Compound & Space group & Case & Theory & Remark & Result \\
\hline
Ni$_3$GeSe$_2$ & P6$_3$/mmc, no. 194 & - & r2SCAN+D3(BJ) & - & D(E) averaged from about 0.4 eV below to about 0.4 eV above E$_F$ 0.660 states/eV per atom \\
NbSe$_2$Cl$_2$ & - & nanosheet, uniaxial strain of +2% in the sheet plane, transverse to the shortest primitive vector & GW (G0W0@r2SCAN) & - & calculated direct band gap 2.978 eV \\
TiGe$_3$ & Cmcm, no. 63 & - & GAM & - & D(E) averaged from about 0.2 eV below to about 0.2 eV above E$_F$ 0.470 states/eV per atom \\
CoNi5 & P4/mmm & +1% biaxial strain in the (001) plane & DFT (PBEsol) & - & calculated energy gap 0.00 eV \\
CdZn4S2Se3 & R3m & +2.4% biaxial strain in the (0001) plane, other dimensions held & hybrid DFT (HSE06) & - & calculated direct band gap 2.188 eV; total energy per atom referenced to zero strain 10.88 meV atom⁻¹; direction-averaged in-plane stress σ$_{ip}$ (positive for tension) 3.308 GPa \\
CdHgZn2Te4 & Pm & - & DFT (PBEsol) & - & orientationally averaged effective hole mass (harmonic average) 0.110 m₀; Hill shear modulus 18.35 GPa; Hill-averaged Young's modulus 48.54 GPa; ν$_H$ 0.323; longitudinal sound speed in the polycrystalline material 3.312 km s⁻¹ \\
Hf$_3$ZrIn$_2$C$_2$ & P$\bar{3}$m1, no. 164 & 0% unlike-species pairs, P$\bar{3}$m1 ordering & BEEF-vdW & - & D(E) averaged from about 0.4 eV below to about 0.4 eV above E$_F$ 0.306 states/eV per atom \\
C15 HfW$_2$ & - & - & hybrid DFT (HSE06) & without LO-TO splitting & highest optical phonon frequency at Γ 266 1/cm \\